First-principles data

r²SCAN+rVV10 run on (111) face of TiN with a complete fluorine adlayer in the bulk-continuation nitrogen sites, tetrakis(ethylmethylamido)hafnium adsorbed, 0.93 nm² periodic slab model (remark: not checked against measurements; crowded by its periodic images) finished: adsorption energy for molecular (undissociated) adsorption, negative if favourable = -0.98 eV
ωB97M-V//r²SCAN+rVV10 run on a-SiO2 (4.1 OH/nm²), HfCl4 adsorbed on a full inhibitor layer of phenol (bound by phenol + OH* → C6H5O* + H2O; 4.1 per nm²), 1.45 nm² periodic slab model (remark: not checked against measurements; one patch of a glass that a learned potential made; the slab has a lower form) finished: adsorption energy for molecular (undissociated) adsorption, negative if favourable = -0.64 eV
optB88-vdW//r²SCAN+rVV10 run on a-HfO2 (6.7 OH/nm²), Hf(NO3)4 adsorbed on a full inhibitor layer of aniline (bound by aniline + OH* → C6H6N* + H2O; 4.2 per nm²), 1.19 nm² periodic slab model (remark: not checked against measurements; one patch of a glass that a learned potential made) finished: adsorption energy for molecular (undissociated) adsorption, negative if favourable = -0.69 eV
optB88-vdW//r²SCAN+rVV10 run on bare W(110), HfI4 adsorbed on a full inhibitor layer of butanethiol (bound by BuSH → C4H9S* + ½ H2; 6.1 per nm²), 1.48 nm² cell (remark: not checked against measurements) finished: adsorption energy for molecular (undissociated) adsorption, negative if favourable = -0.58 eV